First-principles data

Formula	Space group	System	Functional	Surface energy [J/m2]
NaMg<sub>2</sub>Si<sub>3</sub>O<sub>8</sub>(OH)	P-1, No. 2	(100) surface plane	r²SCAN	0.79
Sr<sub>7</sub>W<sub>4</sub>O<sub>19</sub>	C2/m, No. 12	(20-1) surface plane	r²SCAN	0.71